Computed values

At the r2SCAN molecular dynamics level, one impact of a neutral 5 eV Cl atom on bare (110) face of Mo (0 K slab, normal-incidence trajectory whose line lies 0.87 Å from one Mo at the top and 0.84 Å from another Mo 2.1 Å under the top) (remark: one trajectory, not a mean) shows a greatest depth of the Cl (below the host's highest atom, negative above it) of -1.37 Å, a closest approach of the projectile to any Mo atom of 1.75 Å and a greatest recoil energy of any of the slab's Mo atoms of 3.64 eV.